| crystal | case | functional | remark | optical (vertical) defect level for charge -1 → -2, referenced to the valence band edge of In0.5Ga0.5As [eV] | relaxation energy after the vertical transition from charge -1 to -2 [eV] | optical (vertical) defect level for charge -2 → -1, referenced to the valence band edge of In0.5Ga0.5As [eV] | relaxation energy after the vertical transition from charge -2 to -1 [eV] | mass-weighted atomic displacement on charge capture or emission, ΔQ (-1/-2) [amu^½ Å] |
|---|---|---|---|---|---|---|---|---|
| V_As near the interface of coherently strained In0.5Al0.5As on In0.5Ga0.5As(001) | 3.7 Å into the In0.5Ga0.5As from interface 1, at a site bonded to 2 Ga + 2 In | hybrid DFT (HSE06) | one site in one model; one charge is only metastable; not converged with the cell's size; this method missed its lab check; includes rebonding | 1.59 | 0.41 | 0.68 | 0.50 | 9.1 |